Calculated properties

Within r2SCAN+rVV10 with HSE06 band edges, Au(001) on GeO2(100) (rutile structure) is found to have an electron barrier of -0.08 eV. a GdB6 contact on O-terminated diamond (111) was studied in r2SCAN with HSE06 band edges (remark: this method failed its lab check; 4f levels left out), where its electron barrier equals 2.70 eV and its hole barrier equals 2.60 eV. Within r2SCAN+rVV10, rhombohedral SmSI (0001) deposited on trigonal ZrSe2 (0001) is found to have a work of separation of 0.21 J/m², a shortest distance across of 3.59 Å and an interface dipole of -0.11 eV. P63/mmc Ta2AlC(0001) on I41/amd In2S3(001) was studied in r2SCAN+rVV10 (remark: this method failed a lab check: work of separation), where its work of separation equals 3.03 J/m².